Calculated properties

Calculations on the band of the O-H stretch of OH bonded to Hf (the higher in wavenumber of 2 such; one mode per cell) at the reacting site after the step Hf-O-H* + Ti(OMe)4 → Hf-O-Ti(OMe)3* + MeOH (earlier: HfCl4 binds at O-H and loses Cl as HCl, then H2O replaces the grafted group's Cl with OH, releasing HCl (three times)) on hydroxylated (101) face of α-cristobalite SiO$_2$ with 4.9 OH nm⁻² present as single silanols (1.6 nm² cell) with r2SCAN+rVV10 (remark: the product may have lower forms) yield a mean length of the bonds involved in the stretch of 0.957 Å and a Cartesian interatomic force constant along the bond of 52.4 eV/Å².